PBEsol on r2SCAN geometries predicts that one impact of a neutral 50 eV Ne atom on bare Si(100), with buckled dimers (p(2×2)) (incident along the normal, aimed at a point 0.1 Å from the highest Si atom, on a line that passes 0.10 Å from Si at the top and 1.82 Å from Si 1.4 Å below the top, slab at 0 K, at the moment of the greatest force on the projectile) (remark: not checked against measurements; the pseudopotentials make the closest collision's repulsion too low; one trajectory, not a mean) has a potential energy (relative to the slab at rest and the projectile far away) of 27.65 eV.